Computed values

ZnSnO3 (C2/m), (001) surface, 17.4 Å film by DFT-LDA => electron affinity 6.6 eV
BeCd4Se2Te3 (Cm) by PBEsol+D3 => mean electron mass 0.07 electron masses
antiperovskite Sr3PbO (Pm-3m) by DFT (PBEsol) => energy of formation -1.5 eV per atom
rock-salt lithium iodide(001), 14.8-Å-thick slab by RPBE => calculated smallest direct gap 4.578 eV [measured: bulk LiI (Fm-3m): band gap = 5.9 eV]
CeFeSi (P4/nmm) by DFT (PBEsol) => volume 17 Å³ per atom
spinel cadmium aluminate (Fd-3m), Ga_Cd, 1 out of 8 by DFT (PBE) (remark: doubtful) => net spin moment of the cell 0.094 μB, largest spin moment on one atom 0.001 μB
Y2In2AlN5 (Imm2) by DFT (PBE) => density 6.469 g/cm³, mean distance to the nearest neighbour 2.271 Å, lattice constant a 3.303 Å, lattice constant b 4.794 Å, lattice constant c 16.35 Å, mean distance from Y to its 6 nearest neighbours 2.382 Å
α-Sn (Fd-3m) by DFT (PBEsol) => density of states within about 0.4 eV of the Fermi level 0.088 states/eV per atom, highest zone-centre vibration of the computed cell 184.0 cm⁻¹
zirconium, (0001)-oriented film, thickness ~8 Å, Fe replacing the outermost Zr atoms by DFT (PBE) => work function 4.2 eV
zinc-blende InP (F-43m), (110) surface, 10.5 Å film by SCAN (remark: doubtful: it includes the strain energy of another functional's geometry) => surface energy 0.7 J/m² [measured: surface energy = 0.86 J/m² ((110) face, fracture surface energy)]
Ge2BiSbTe5 (P1), Bi_i^×, 36-atom supercell, elemental reference states by DFT-LDA (remark: doubtful: it includes the strain energy of another functional's geometry) => defect formation energy 0.0 eV
NbTa3Si4 (Pmm2) by DFT (PBE) => volume 16 Å³ per atom